Simulation summary

## cubic Sc₂O₃ [Ia-3], Al_Sc–F_O complex, charge state +1, C1 symmetry
HSE06 at r2SCAN's lattice results
d_min(Al–O) at the defect: 1.846 Å
mean separation of the defect's fluorine atom from 2 neighbouring scandium atoms: 2.186 Å

## anatase TiO₂(001) hydroxylated to 4.7 terminal OH groups/nm², Al atom (in C4H10AlO; bonded to O and C, and to 2 O of the surface) of the adsorbed product of the step O-H* + AlMe2(OiPr) → O-AlMe(OiPr)* + CH4, θ = 0.78 nm⁻²
r2SCAN+rVV10 results
remark: the real surface's full reconstruction is left out; the product may have lower forms
r(Al-O): 1.77 Å
r(Al-C): 1.94 Å
shortest Al–O bond length to the surface: 1.75 Å
d_max(Al–O) to the surface: 1.83 Å
height above the topmost non-hydrogen atom of the adsorbate-free surface: 1.0 Å

## clean α-Al₂O₃(0001), surface Al atom (bonded to 3 O, and to N of the adsorbate; 0.3 Å above the adsorbate-free surface's top heavy atom) beside intact adsorbed HNEt2, θ = 0.73 nm⁻²
r2SCAN+rVV10 results
r(Al-O): 1.72 Å
r(Al_surf–N_ads): 1.97 Å